DFT results

| crystal | case | functional | remark | log10 of the reverse rate constant in s⁻¹ (250 °C) |
|---|---|---|---|---|
| clean W(110) surface | reaction C4H11OSi* → CH3* + C3H8OSi* at a full inhibitor layer of methoxytrimethylsilane (bound by SiMe3(OMe) → SiC4H11O* + ½ H2; 2.7 per nm²), 1.48 nm² supercell | transition-state theory on rev-vdW-DF2//r²SCAN+rVV10 | r2SCAN+rVV10 missed its lab check on layers' densities and losses; a product that is written as adsorbed lies loose; other bonds change too; some of the layer's molecules broke further as it was packed; the products may lie far above their lowest places | 7.6 |